Crystal & Space group & Case & Method & Unit-cell edge length a [Å] & ⟨d⟩ from the doped site to its 8 NNs [Å] & ΔV_atom/V_atom [%] \\
\hline
Sn2Zn & Fm-3m, cubic & Li_Zn defect, 1 out of 8 & r2SCAN & 6.670 & 2.863 & -0.730 \\